Calculated properties

ordered Hf₀.₅Zr₀.₅O₂ (Pc), pair made of a substitutional strontium impurity at the hafnium site and an oxygen-site vacancy, polar orthorhombic, layer-by-layer Hf/Zr ordering on (001), defect charge -2, O site (nearest neighbors: 2 Hf at 2.04–2.13 Å, 1 Zr at 2.17 Å) / r²SCAN (remark: the vacancy's electrons may be shared out unevenly) / Bader charge on a single O atom at 2.4 Å from the defect centre: -1.32 e / Bader charge on a single O atom at 2.6 Å from the defect centre: -1.33 e / O Bader charge averaged over 2 atoms located 2.7 Å from the center of the defect: -1.33 e / Bader charge on a single Hf atom at 2.8 Å from the defect centre: 2.21 e / Bader charge on a single Zr atom at 2.8 Å from the defect centre: 2.08 e / Bader charge on a single O atom at 2.9 Å from the defect centre: -1.33 e
(001)-oriented monoclinic ZrO₂ after surface hydroxylation (7.5 × 10¹⁴ OH/cm² in bridging sites), surface O atom (bonded to 2 Zr, and to Ti of the adsorbate; 0.9 Å below the adsorbate-free surface's top heavy atom; one of 2 alike) beside the adsorbed product of the step O-H* + Ti(OiPr)4 → O-Ti(OiPr)3* + iPrOH, surface coverage 0.93 nm⁻² / r2SCAN on r2SCAN+rVV10 geometries (remark: the product may have lower forms) / net Bader charge of the oxygen atom in the ground state: -1.28 e / Bader charge of O with the core hole (hole charge included): -0.80 e / highest minus lowest initial-state O 1s core-level shift (CLS) among like atoms: 0.22 eV
hydroxylated hexagonal La₂O₃(0001) (10.0 OH/nm²), O atom (in C4H10AlO; bonded to C and Al, and to La of the surface; accepting 2 H bonds from O) of the adsorbed product of the step O-H* + AlMe2(OiPr) → O-AlMe(OiPr)* + CH4, surface coverage 0.83 nm⁻² / r2SCAN on r2SCAN+rVV10 geometries (remark: one of several forms of this termination; the surface is metastable, as it has a lower form; the product may have lower forms; a little less sure, as it converged slowly) / Bader charge of O with the core hole (hole charge included): -0.79 e / core-hole-induced increase in the adsorbate's Bader electron count (overestimates CT): 0.13
cubic Y₂O₃, pair made of a substitutional calcium impurity at the yttrium site and a substitutional fluorine impurity at the oxygen site, charge 0, on the Y site with 6 O at 2.28 Å, atom: O with 3 Y at 2.22 to 2.30 Å and 1 Ca at 2.35 Å, 2.3 Å from the defect / r²SCAN / net Bader charge on O in the ground state: -1.46 e / change in O Bader charge relative to the perfect crystal: 0.01 e
baddeleyite-type HfO₂, pair made of a substitutional calcium impurity at the hafnium site and a substitutional tin impurity at the hafnium site, net charge -2 e / r²SCAN / Bader charge on a single O atom at 4.3 Å from the defect centre: -1.35 e
silanol-terminated SiO₂ (α-cristobalite, (101) face) with 4.9 single ≡Si–OH sites per nm², O atom (in C10H10LaO3; bonded to O and C; one of 2 alike) of the adsorbed product of the step O-La(C5H5)2* + O3 → O-La(C5H5)(C5H5O3)* (earlier: LaCp3 binds at O-H and loses Cp as CpH), surface coverage 0.61 nm⁻² / r2SCAN on r2SCAN+rVV10 geometries (remark: the product may have lower forms) / net Bader charge of the oxygen atom in the ground state: -0.52 e / highest minus lowest initial-state O 1s core-level shift (CLS) among like atoms: 0.25 eV
bare GaN(10-10), O atom (bonded to 3 Ga of the surface) of reacted W(CO)6 (split into C6O5W (on Ga and N) and O (on Ga)), coverage 1.01 per nm² / r2SCAN on r2SCAN+rVV10 geometries (remark: other products may be lower) / net Bader charge of the oxygen atom in the ground state: -1.30 e / Bader charge of O with the core hole (hole charge included): -0.79 e / core-hole-induced increase in the adsorbate's Bader electron count (overestimates CT): 0.24
clean wz-ZnO(101̄0) surface, surface O atom (bonded to 3 Zn, and to Zr of the adsorbate; 0.3 Å above the adsorbate-free surface's top heavy atom) beside the adsorbed product of the step Zr(NMe2)4 → Zr(NMe2)3* + NMe2*, surface coverage 0.75 nm⁻² / r2SCAN on r2SCAN+rVV10 geometries (remark: the product may have lower forms) / net Bader charge of the oxygen atom in the ground state: -1.29 e / Bader charge of O with the core hole (hole charge included): -0.82 e